formula	space group	case	theory	remark	result
4H-carborundum	P6_3mc	complex formed by carbon on the silicon site and carbon on the silicon site, 4H polytype, charge +1, C1 symmetry, local vibrational mode: the 2nd highest of 5	PBEsol at r²SCAN's lattice	may lie within the host's longitudinal optical band	harmonic wavenumber 992 cm-1
amorphous SiO2 surface model (OH coverage = 4.1 nm⁻²)	-	band of the Si-O stretch of OH bonded to Ru and Si (one mode per cell) at the reacting site before the step O-H* + O-Ru(EtCp)* → (O)2Ru* + EtCpH (earlier: Ru(EtCp)(dmpd) binds at O-H and loses dmpd as Hdmpd; dmpd = 2,4-dimethylpentadienyl), computational cell 1.5 nm² in area	DFT (PBEsol)	such values missed their lab check in r2SCAN+rVV10; one small patch, and a learned potential made the glass	harmonic wavenumber 853 cm-1
Rh(111) with no preadsorbed species	-	band of the O-C stretch of CH3 bonded to O (one mode per cell) at the reacting site before the step OMe* → O* + CH3* (earlier: OMe is adsorbed alone), computational cell 1.0 nm² in area	rev-vdW-DF2	such values missed their lab check in r2SCAN+rVV10	harmonic wavenumber 977 cm-1
ruthenium(0001) carrying a quarter monolayer of oxygen in hcp hollows, (2×2)	-	band of the rock of CH3 bonded to N (mixed with the antisymmetric N-C stretch of CH3 bonded to N; the 3rd highest in wavenumber of 3 such; 2 modes per cell) at the reacting site after the step SiMe3(NMe2) → SiMe3* + NMe2*, computational cell 1.0 nm² in area	DFT (PBEsol)	such values missed their lab check in r2SCAN+rVV10; the product may have lower forms	harmonic wavenumber (intensity-weighted mean) 1014 cm-1
bixbyite scandium sesquioxide	-	complex formed by a nitrogen atom occupying an oxygen lattice site and a nitrogen atom occupying an oxygen lattice site, charge +3, C1 symmetry, local vibrational mode: the only one, mainly a stretch of N-N	PBEsol at r²SCAN's lattice	its lab check passed, but had no case like this	harmonic wavenumber 1851 cm-1
wurtzite gallium mononitride	P6_3mc	complex formed by a zinc atom occupying a gallium lattice site and a sulfur atom occupying a nitrogen lattice site, charge 0, Cs symmetry, local vibrational mode: the 3rd highest of 3, in a phonon gap	r2SCAN meta-GGA	its lab check passed, but had no case like this	harmonic wavenumber 382 cm-1; harmonic wavenumber (³⁴S in place of ³²S at the defect's S) 374 cm-1
bare Al(111)	-	band of the symmetric C-H stretch of CH3 bonded to C (2 modes per cell) at the reacting site after the step Ru(dmbd)(CO)3 → Ru(dmbd)(CO)2* + CO* (dmbd = 2,3-dimethylbutadiene), 1.1 nm² cell	r²SCAN+rVV10	such values missed their lab check in r2SCAN+rVV10; the product may have lower forms	harmonic wavenumber (intensity-weighted mean) 3009 cm-1; anharmonic wavenumber (Morse estimate) 2881 cm-1; harmonic wavenumber with D in place of H 2165 cm-1
zinc-blende ZnS	-	complex formed by interstitial hydrogen and an aluminum atom occupying a zinc lattice site, charge 0, C3v symmetry, local vibrational mode: the highest of 5, mainly a stretch of Al-H	HSE06 at r²SCAN's lattice	-	harmonic wavenumber (64-site cell, one k-point) 1659 cm-1
otherwise H-covered Ge(110)	-	band of the Ge-H stretch of GeH bonded to three Ge (2 modes per cell) beside the reacting site before the step Si2H6(g) → Si2H5* + H* (at two bonded surface atoms (bare Ge and bare Ge)), 1.4 nm² cell	rev-vdW-DF2	-	harmonic wavenumber (intensity-weighted mean) 1937 cm-1
cubic diamond (carbon)	-	complex formed by a native carbon interstitial and arsenic at a substitutional site, charge +2, C1 but nearly Cs symmetry, local vibrational mode: the highest of 3 found about its light atoms, mainly a stretch of C-C	PBEsol at r²SCAN's lattice	-	harmonic wavenumber 1828 cm-1
o-hafnium(IV) oxide	Pca2_1	complex formed by interstitial hydrogen and an yttrium atom occupying a hafnium lattice site, charge 0, C1 symmetry, local vibrational mode: the 2nd highest of 2, a bend or wag of H across its bond to O	HSE06 at r²SCAN's lattice	-	harmonic wavenumber 977 cm-1
AlN(10-10) with NH2 and H coadsorbed one per site on all first-layer Al and N atoms respectively	-	band of the N-H stretch of hydrogen-bonded NH bonded to three Al (one mode per cell) at the reacting site after the step N-H* + N-Hf(NH2)3* → (N)2Hf(NH2)2* + NH3 (earlier: HfCl4 binds at N-H and loses Cl as HCl, then NH3 replaces the grafted group's Cl with NH2, releasing HCl (three times)), computational cell 0.9 nm² in area	DFT (PBEsol)	the product may have lower forms	harmonic wavenumber 2978 cm-1
cubic boron monoarsenide	-	interstitial hydrogen, charge -1, C3v symmetry, local vibrational mode: the 3rd highest of 4, mostly of atoms other than the defect's H, 2-fold degenerate	HSE06 at r²SCAN's lattice	may lie within the host's longitudinal optical band	harmonic wavenumber (64-site cell, one k-point) 745 cm-1
hydroxylated α-Al2O3(0001) (15.3 bridging OH/nm²)	-	band of the O-H stretch of hydrogen-bonded OH bonded to two Al (one mode per cell) at the reacting site after the step O-H* + O-Hf(OH)3* → (O)2Hf(OH)2* + H2O (earlier: HfCl4 binds at O-H and loses Cl as HCl, then H2O replaces the grafted group's Cl with OH, releasing HCl (three times)), computational cell 1.4 nm² in area	DFT (PBEsol)	such values missed their lab check in r2SCAN+rVV10; the product may have lower forms	harmonic wavenumber 3313 cm-1
wurtzite zinc monoxide	P6_3mc	complex formed by interstitial lithium and a copper atom occupying a zinc lattice site, charge 0, Cs symmetry, local vibrational mode: the 7th highest of 7, mainly a stretch of Zn-Li, in a phonon gap	r2SCAN meta-GGA	its lab check passed, but had no case like this	harmonic wavenumber 330 cm-1; harmonic wavenumber (⁶Li in place of ⁷Li at the defect's Li) 336 cm-1
amorphous InGaZnO4 surface model (OH coverage = 6.9 nm⁻²)	-	band of the Hf-Cl stretch of Cl bonded to Hf (mixed with the motion of the slab's own bonds; one mode per cell) at the reacting site before the step O-HfCl3* + H2O → O-HfCl2(OH)* + HCl (earlier: HfCl4 binds at O-H and loses Cl as HCl), computational cell 1.2 nm² in area	DFT (PBEsol)	such values missed their lab check in r2SCAN+rVV10; one small patch, and a learned potential made the glass; other bonds also changed, which the equation doesn't show; less sure, as it couples to atoms that were held	harmonic wavenumber 382 cm-1